Simulation summary

1. Zr2RuGe2 (space group P4/mbm): r²SCAN average DOS within approximately ±0.2 eV of the Fermi level 0.309 states/eV per atom, VRH shear modulus G 77.49 GPa, E_VRH 201.1 GPa, stiffness matrix element C11 235.5 GPa, stiffness matrix element C12 173.3 GPa, stiffness matrix element C13 109.2 GPa